Calculated properties

| Compound | Symmetry | Case | Theory | Result |
|---|---|---|---|---|
| ordered Al2SiSe0.5S0.5 | I-4, #82 | - | r2SCAN meta-GGA | volume 22.5 Å³ per atom |
| MgIrZn2 | I4/mmm | (100) surface, 7.6 Å film | HSE06 hybrid DFT | calculated band gap 0.00 eV |